With r²SCAN+rVV10//rev-vdW-DF2, we obtain for surface decomposition of RuH2(PF3)* to RuH(PF3)* + H* on the Al termination of RuAl(100) (remark: the same calculation in rev-vdW-DF2 missed its lab check) an intrinsic activation energy of the surface step, from the adsorbed reactant of 0.98 eV.
With RPBE//rev-vdW-DF2, we obtain for the reaction RuO(Cp)* → Ru(Cp)* + O* on Ru(10-11) an intrinsic activation energy of the surface step, from the adsorbed reactant of 0.13 eV.
Calculations on the reaction TaH3Cp2* → TaH3(Cp)* + (Cp)* on Si-terminated TaSi2(10-12) with RPBE//rev-vdW-DF2 (remark: it probably has a faster way to split; DFT didn't follow the whole path) yield an intrinsic activation energy of the surface step, from the adsorbed reactant of 0.96 eV and a transition-state energy relative to the gas-phase reactant of 0.94 eV.
Calculations on the elementary step MoOCl4* + * → MoOCl3* + Cl* on Mo(110) with RPBE//rev-vdW-DF2 (remark: the saddle has no imaginary mode on a rigid slab; it probably has a faster way to split; the saddle is mainly another motion than the bond's breaking) yield an intrinsic activation energy of the surface step, from the adsorbed reactant of 0.00 eV and a transition-state energy relative to the gas-phase reactant of -3.89 eV.
With optB88-vdW//rev-vdW-DF2, we obtain for Ti(HI)NI* → TiNI* + HI* on N/Ti-terminated TiN(100) (remark: the same calculation in rev-vdW-DF2 missed its lab check; the top lies below the separated reactants or products) an intrinsic activation energy of the surface step, from the adsorbed reactant of 0.39 eV.
Calculations on the reaction Ni(iPr-amd)2* → Ni(CH3CH(CH3)NC(CH2)NCH(CH3)CH3)(iPr-amd)* + H* on Ni/Si-terminated NiSi(111) precovered with 2.6 H per nm² (1.54 nm² cell, iPr-amd: N,N'-diisopropylacetamidinate) with RPBE//rev-vdW-DF2 (remark: the surface itself rearranges; the layer rearranges into a higher form than its reference, and a lower one may exist; the reactant is unbound in this method, so this means little) yield an intrinsic activation energy of the surface step, from the adsorbed reactant of 1.07 eV.
Calculations on the reaction Al(iPr-amd)(CH3)* → Al(iPr-amd)* + CH3* on Al-terminated θ-CuAl2(001) (iPr-amd: N,N'-diisopropylacetamidinate) with r²SCAN+rVV10//rev-vdW-DF2 (remark: the same calculation in rev-vdW-DF2 missed its lab check) yield an intrinsic activation energy of the surface step, from the adsorbed reactant of 0.86 eV.
Calculations on CH2NH* dissociation to CH2N* + H* on the HfN(100) surface exposing both Hf and N with optB88-vdW//rev-vdW-DF2 (remark: the same calculation in rev-vdW-DF2 missed its lab check; the program warned about an electronic state) yield an intrinsic activation energy of the surface step, from the adsorbed reactant of 1.54 eV and a transition-state energy relative to the gas-phase reactant of -0.60 eV.
With RPBE//rev-vdW-DF2, we obtain for the formation of N(CH3)2* and SiI* from SiIN(CH3)2* on (10-11)-oriented hexagonal MoSi2 with a terminating Si layer an intrinsic activation energy of the surface step, from the adsorbed reactant of 0.36 eV.
Calculations on the elementary step CCHCH2CHCCHCH2CO* + * → CCHCH2CHCCCH2CO* + H* on Ir(111) with optB88-vdW//rev-vdW-DF2 (remark: the same calculation in rev-vdW-DF2 missed its lab check) yield an intrinsic activation energy of the surface step, from the adsorbed reactant of 0.69 eV.
Calculations on the reaction Mo((CH3)3CNH)((CH3)3CN)(NH3)* → Mo((CH3)3CNH2)((CH3)3CN)(NH2)* on Mo/N-terminated β-Mo2N(001) with r²SCAN+rVV10//rev-vdW-DF2 (remark: the same calculation in rev-vdW-DF2 missed its lab check; the program warned about an electronic state; further bonds break past the saddle) yield an intrinsic activation energy of the surface step, from the adsorbed reactant of 1.21 eV.
With rev-vdW-DF2, we obtain for the reaction CH3* → CH2* + H* on Rh(111) precovered with 7.9 CH3 per nm² (1.01 nm² cell) (remark: this method missed its lab check on clean surfaces' barriers; the layer rearranges into a higher form than its reference, and a lower one may exist; the search may have missed a lower arrangement of the layer) an intrinsic activation energy of the surface step, from the adsorbed reactant of 0.44 eV, an activation energy of the reverse reaction from the separately adsorbed products of 0.26 eV and a change in apparent activation energy relative to the clean surface, both measured from the gas phase of 0.98 eV.